crystal, theory, result
Al(N(CH₃)₂)(C₂H₅) adspecies on the (111) surface of Al/Sc-terminated Al₃Sc, rev-vdW-DF2, "shortest adsorbate-surface Al-Al bond length 2.66 Å; shortest Al-Sc distance (adsorbate Al, surface Sc) 2.87 Å; shortest N-Sc distance (adsorbate N, surface Sc) 2.31 Å; d(Al–C) in the adsorbate 1.98 Å; intra-adsorbate C–C bond length 1.53 Å; d(Al–N) in the adsorbate 1.93 Å"
gas-phase reaction Ir(EtCp)(C2H4)2 + NH3 → Ir(NH2)(C2H4)2 + EtCpH, PBE0-D3(BJ), "imaginary frequency of the transition state (absolute value) 393 1/cm; interatomic distance between nitrogen and hydrogen in the transition state, for the bond that breaks 1.706 Å; interatomic distance between iridium and carbon in the transition state, for the bond that breaks 3.269 Å; R_TS(C-H) for bond formation 1.168 Å; R_TS(Ir-N) for bond formation 2.048 Å"